Simulation summary

low-density a-InGaZnO$_{4}$ (ρ = 4.75 g/cm³), Zn atom (bonded to 4 O; 3.19 Å from the defect) at interstitial H (charge -1; as a hydroxyl; nearest metals In at 2.5 Å, Zn at 2.5 Å, In at 2.8 Å, Ga at 2.9 Å and In at 3.0 Å) by LAK on r2SCAN geometries (remark: such values missed their lab check; a learned potential made the glass; metals trap two of the electrons, and in HSE06 such forms are almost never as stable as charge +1; the sign means little, as η is near 1) => ⁶⁷Zn NMR quadrupolar coupling parameter C_Q 18.1 MHz